Relaxed structures from a DFT study of one Pb atom on free-standing monolayer 1T-SnS2 with two S vacancies, one in each face and as close as they can be

They can include metastable forms and reference structures, such as a clean host or a free molecule. Learned potentials proposed many of the starting structures, and made any amorphous part.

A slab (PbS30Sn16), relaxed in r2SCAN+rVV10:
47
Lattice="14.6204 0 0 -7.3102 12.6617 0 0 0 17" pbc="T T F"
S 1.132 2.994 6.448
S 11.597 2.779 6.713
S -0.952 5.862 6.927
S -4.511 12.014 6.943
S 9.93 5.9 7.02
S 2.853 5.977 6.994
S 4.552 2.631 7.099
S 8.159 2.634 7.099
S -2.78 8.977 7.088
S 0.955 9.019 7.123
S -0.872 12.144 7.107
S 6.378 5.868 7.166
S 8.12 9.003 7.228
Sn -0.815 1.588 7.308
S 4.606 9.142 7.344
S 2.874 12.044 7.279
Sn 0.98 4.76 8.223
Sn 2.594 1.566 8.349
Sn 11.813 4.779 8.265
Sn 10.071 1.582 8.462
Sn -0.939 7.932 8.502
Sn -2.767 11.118 8.525
Sn 6.355 1.579 8.603
Sn 4.553 4.748 8.553
Sn 8.193 4.744 8.552
Sn 2.706 7.893 8.622
Sn 10.031 7.93 8.587
Sn -6.356 11.13 8.621
Sn 0.864 11.095 8.621
Sn 6.384 7.922 8.776
Sn 4.429 10.913 9.126
S -0.805 3.325 9.41
S 10.175 3.668 9.886
S 2.641 3.842 9.907
S -2.733 6.737 9.923
S 0.817 6.739 9.899
S 4.544 0.511 10.003
S 12.066 0.504 9.988
S 8.28 0.57 10.032
S 6.398 3.699 10.044
S -0.985 10.018 10.014
S 4.52 6.797 10.091
S 8.278 6.797 10.095
S -4.541 10.019 10.062
S 2.507 9.912 10.261
S 6.273 9.875 10.396
Pb 0.197 1.025 10.552

A slab (PbS30Sn16), relaxed in r2SCAN+rVV10:
47
Lattice="14.6204 0 0 -7.3102 12.6617 0 0 0 17" pbc="T T F"
S 0.865 2.923 6.119
S 4.834 2.921 6.365
S 11.676 2.631 6.724
S -1.009 5.907 6.754
S 2.803 5.892 6.76
S 10.009 5.88 6.939
S 6.535 6.045 6.9
S 8.259 2.654 6.97
S 0.912 8.996 7.049
S -4.525 12.197 6.974
Sn 2.814 1.917 7.111
S -2.78 9.053 7.074
S -0.955 11.991 7.067
S 2.767 12.03 7.133
S 4.643 9.175 7.182
S 8.167 9.335 7.281
Sn 13.664 1.394 7.727
Sn 0.856 4.732 7.974
Sn 4.703 4.844 8.11
Sn 11.87 4.697 8.248
Sn 10.031 1.556 8.438
Sn 8.25 4.765 8.396
Sn -0.926 7.88 8.433
Sn 6.383 1.601 8.472
Sn -4.549 7.928 8.544
Sn 2.713 7.86 8.465
Sn 6.428 8.003 8.582
Sn -2.723 11.08 8.631
Sn 0.846 11.07 8.575
Sn 4.342 10.986 8.915
Sn -6.307 11.238 9.004
S 2.652 3.194 9.24
S -0.79 3.409 9.374
S 11.96 0.566 9.842
S 10.113 3.693 9.833
S 6.322 3.894 9.813
S 0.886 6.576 9.753
S 4.549 6.744 9.848
S -2.639 6.69 9.865
S 8.27 0.524 9.984
S 8.228 6.822 9.953
S -0.911 9.896 10.012
S 4.548 0.359 10.231
S -4.46 9.949 10.168
S 2.553 9.899 10.154
S 6.301 10.011 10.207
Pb 2.126 0.899 10.881

A slab (PbS30Sn16), relaxed in r2SCAN+rVV10:
47
Lattice="14.6204 0 0 -7.3102 12.6617 0 0 0 17" pbc="T T F"
S 1.047 3.014 6.301
S 11.639 2.734 6.537
S -4.473 11.967 6.591
S -0.955 5.902 6.714
S 8.1 2.662 6.815
S 9.971 5.847 6.845
S 2.83 5.987 6.817
S -0.871 12.149 6.838
S 4.503 2.634 6.896
S -2.782 8.961 6.856
S 0.969 9.028 6.915
S 6.359 5.875 6.969
S 8.104 8.923 6.976
S 2.892 12.039 7.094
S 4.628 9.191 7.218
Sn -0.801 1.592 7.37
Sn 9.968 1.632 8.136
Sn -2.724 4.721 8.139
Sn 0.916 4.759 8.058
Sn -6.226 11.131 8.099
Sn 2.552 1.602 8.24
Sn 4.521 4.749 8.347
Sn 8.193 4.743 8.342
Sn -0.944 7.919 8.286
Sn -2.746 11.112 8.253
Sn 6.314 1.584 8.352
Sn 2.678 7.884 8.446
Sn 10.064 7.887 8.371
Sn 0.835 11.099 8.391
Sn 6.392 7.896 8.584
Sn 4.342 10.908 8.997
S -0.867 3.403 9.312
S 10.124 3.622 9.678
S 2.638 3.856 9.724
S -2.74 6.748 9.742
S 0.802 6.749 9.722
S 4.593 0.459 9.779
S 8.258 0.583 9.769
S 6.383 3.695 9.812
S -4.576 10.042 9.762
S -1.011 10.02 9.777
S 12.168 0.43 9.858
S 4.519 6.816 9.91
S 8.285 6.802 9.893
S 2.421 9.904 10.089
S 6.112 9.789 10.418
Pb 7.273 12.205 10.699

A slab (PbS30Sn16), relaxed in r2SCAN+rVV10:
47
Lattice="14.6204 0 0 -7.3102 12.6617 0 0 0 17" pbc="T T F"
S -4.454 12.248 6.044
S 4.779 2.832 6.112
S -2.754 9.004 6.228
S -0.828 12.198 6.208
S 8.341 2.643 6.349
S 0.891 2.677 6.302
S 2.729 5.857 6.348
S 8.142 8.884 6.307
S 0.916 9.016 6.31
S -0.958 5.807 6.369
S 10.084 5.791 6.368
S 6.448 5.887 6.416
S 4.594 8.919 6.396
S 2.714 12.271 6.413
S 12.038 2.525 6.712
Sn 2.913 1.763 7.268
Sn -2.708 11.192 7.531
Pb 7.987 11.272 7.619
Sn 6.421 1.629 7.712
Sn -4.574 7.979 7.672
Sn 0.913 4.744 7.784
Sn 8.23 4.701 7.763
Sn 4.572 4.827 7.8
Sn -0.903 7.959 7.757
Sn 2.745 7.969 7.81
Sn 0.923 11.129 7.78
Sn -2.731 4.776 7.921
Sn 6.349 7.977 7.897
Sn 4.572 11.266 7.91
Sn 10.041 1.616 8.021
Sn 13.644 1.576 8.559
S 4.396 0.607 9.008
S 2.765 3.595 9.134
S -0.993 10.119 9.144
S 6.371 3.697 9.232
S 0.907 6.918 9.238
S -2.796 6.995 9.227
S -4.591 10.103 9.166
S 8.055 0.563 9.294
S 4.541 6.839 9.325
S 8.257 6.937 9.323
S 2.727 10.08 9.266
S 9.966 3.817 9.364
S -0.888 3.968 9.491
S 6.444 9.837 9.677
S 11.517 0.666 9.75
Sn 8.44 8.982 10.956

A slab (PbS30Sn16), relaxed in r2SCAN+rVV10:
47
Lattice="14.6204 0 0 -7.3102 12.6617 0 0 0 17" pbc="T T F"
Pb 5.082 11.283 6.417
S 0.993 2.701 6.751
S 4.771 2.747 6.778
S -0.97 5.826 6.949
S 2.75 5.826 6.942
S 2.583 12.254 6.91
S 11.802 2.642 7.006
S 8.29 2.675 7.05
S 4.624 8.69 6.981
S 0.903 8.961 6.98
S -0.942 12.12 6.97
S 6.48 5.896 7.109
S 10.022 5.894 7.1
S -2.832 8.978 7.068
S -4.663 12.112 7.067
S 8.109 9.253 7.455
Sn 2.923 1.694 7.983
Sn 0.907 4.724 8.311
Sn 13.707 1.529 8.353
Sn 6.441 1.586 8.418
Sn 4.594 4.767 8.407
Sn 0.904 11.075 8.422
Sn -2.744 4.753 8.475
Sn -0.935 7.914 8.454
Sn 2.716 7.896 8.457
Sn -2.764 11.11 8.476
Sn 10.064 1.573 8.562
Sn 8.235 4.752 8.551
Sn -4.578 7.942 8.652
Sn 6.378 7.914 8.735
Sn -6.371 11.166 9.242
Sn 4.718 11.14 9.332
S 2.71 3.53 9.722
S 4.49 0.623 9.796
S -0.842 3.648 9.823
S 8.168 0.514 9.922
S 6.35 3.665 9.921
S 0.899 6.799 9.865
S -0.89 10.034 9.899
S 10.074 3.708 9.985
S 4.469 6.738 9.98
S -2.689 6.818 9.977
S 2.63 9.967 9.999
S 8.244 6.819 10.1
S -4.326 9.957 10.2
S 11.683 0.685 10.321
S 6.259 9.681 10.583

A slab (PbS30Sn16), relaxed in r2SCAN+rVV10:
47
Lattice="14.6204 0 0 -7.3102 12.6617 0 0 0 17" pbc="T T F"
S 0.948 2.957 6.638
S -4.279 12.006 6.642
S 11.693 2.678 6.979
S -0.943 5.852 7.019
S 8.164 8.792 6.985
S -2.715 8.922 7.021
S 4.56 2.634 7.125
S 10.021 5.788 7.09
S 2.824 5.924 7.056
S 0.981 9.009 7.139
S -0.771 12.148 7.056
S 8.225 2.621 7.169
S 6.38 5.817 7.171
S 4.594 9.153 7.357
S 2.911 12.065 7.355
Sn -0.804 1.78 7.947
Sn -6.171 11.077 7.956
Sn 2.649 1.532 8.447
Sn 0.951 4.776 8.382
Sn -2.701 11.1 8.384
Sn -2.74 4.774 8.506
Sn -4.546 7.904 8.509
Sn -0.918 7.913 8.521
Sn 6.377 1.578 8.595
Sn 4.553 4.737 8.596
Sn 8.209 4.741 8.607
Sn 2.709 7.871 8.645
Sn 0.86 11.075 8.643
Sn 10.063 1.581 8.664
Sn 6.399 7.927 8.67
Sn 4.303 10.927 9.176
S -0.869 3.591 9.789
S -4.632 10.114 9.794
S 4.632 0.418 9.972
S 10.102 3.716 10.047
S 2.675 3.807 9.971
S -2.763 6.846 9.998
S 0.847 6.773 9.984
S 8.269 6.892 10.05
S -1.021 10.011 9.985
S 8.219 0.54 10.093
S 6.394 3.693 10.072
S 4.574 6.85 10.096
S 2.446 9.856 10.309
Pb 7.252 12.632 10.339
S 11.762 0.42 10.357
S 6.242 9.978 10.362

A slab (PbS30Sn16), relaxed in r2SCAN+rVV10:
47
Lattice="14.6204 0 0 -7.3102 12.6617 0 0 0 17" pbc="T T F"
S 1.02 2.975 6.417
S -4.402 11.972 6.68
S 11.611 2.696 6.802
S -0.962 5.837 6.899
S 4.651 2.688 6.998
S 9.971 5.837 7.021
S 2.812 5.917 7.019
S -2.793 8.948 7.014
S 8.173 2.621 7.1
S 6.383 5.856 7.133
S 0.932 8.991 7.077
S -0.886 12.141 7.076
S 8.124 9.01 7.178
S 2.793 12.033 7.204
S 4.571 9.124 7.275
Sn 2.562 1.517 7.668
Sn 13.656 1.489 7.764
Sn 0.903 4.742 8.265
Sn 11.859 4.713 8.347
Sn -0.954 7.903 8.447
Sn -2.782 11.082 8.438
Sn 10.046 1.545 8.525
Sn 8.216 4.742 8.545
Sn 4.566 4.76 8.541
Sn 10.026 7.902 8.524
Sn 6.377 1.58 8.575
Sn 2.688 7.888 8.591
Sn 0.841 11.069 8.582
Sn 6.374 7.932 8.687
Sn -6.423 11.127 8.653
Sn 4.36 10.962 9.015
S -0.827 3.405 9.547
S 11.944 0.543 9.935
S 10.112 3.679 9.933
S -2.74 6.761 9.898
S 0.802 6.76 9.89
S -1.008 9.981 9.949
S 8.222 0.535 10.029
S 6.378 3.694 10.018
S 2.657 3.965 10.017
S 8.251 6.83 10.049
S -4.517 10.01 9.995
S 4.698 0.402 10.088
S 4.533 6.829 10.057
S 2.512 9.91 10.22
S 6.287 9.954 10.249
Pb 2.2 1.372 10.583

A slab (PbS30Sn16), relaxed in r2SCAN+rVV10:
47
Lattice="14.6204 0 0 -7.3102 12.6617 0 0 0 17" pbc="T T F"
S -4.432 12.212 6.391
S 4.767 2.767 6.505
S 0.895 2.614 6.671
S 2.731 5.813 6.713
S 6.42 5.813 6.741
S 8.182 8.828 6.659
S -2.773 8.918 6.685
S 0.901 8.961 6.716
S -0.876 12.133 6.66
S 8.311 2.633 6.782
S 10.08 5.734 6.774
S -0.949 5.751 6.76
S 4.583 8.954 6.796
S 2.726 12.199 6.81
S 11.965 2.508 7.005
Pb 7.809 11.393 7.481
Sn 2.914 1.708 7.676
Sn -2.772 11.097 8.023
Sn 6.417 1.59 8.123
Sn 0.911 4.699 8.163
Sn 8.22 4.74 8.236
Sn 4.581 4.792 8.164
Sn -0.919 7.897 8.181
Sn 2.734 7.908 8.19
Sn 6.397 7.903 8.205
Sn 10.018 7.889 8.15
Sn 0.897 11.071 8.19
Sn 11.882 4.716 8.303
Sn 4.541 11.165 8.339
Sn 10.02 1.581 8.387
Sn 13.641 1.49 8.712
S 4.367 0.579 9.431
S 2.763 3.57 9.508
S 6.348 3.663 9.636
S 0.913 6.84 9.635
S -0.967 10.047 9.584
S 8.066 0.515 9.696
S 4.567 6.839 9.676
S -2.762 6.883 9.66
S 8.216 6.884 9.67
S -4.439 9.98 9.652
S 2.714 10.008 9.67
S 10 3.738 9.774
S -0.87 3.789 9.818
S 6.338 9.954 9.911
S 11.57 0.522 10.043
Sn -6.345 11.389 10.609
